Calculated properties

BeCd3Te4 (I-42m), substitutional Cu on the Cd site (site 1 of 2), substituted fraction x = 1/15 | hybrid DFT (HSE06) | computed largest gap near E_F 1.682 eV | net spin magnetic moment per cell 1 Bohr magnetons | maximum spin magnetic moment on a single atom 0.219 Bohr magnetons
Sr2RhH5 (I4mm) | DFT (r2SCAN) | V/N 14 Å³/atom
TaW2Mo(010) surface (Imm2), 11.2 Å thick layer | vdW-DF3-opt1 | work function φ 4.9 eV
TaFePt14 (P4/mmm), neutral Fe-on-Pt antisite (site 3 of 5), 32-atom cell | HISS | net spin magnetic moment per cell 20.42 Bohr magnetons | maximum spin magnetic moment on a single atom 3.882 Bohr magnetons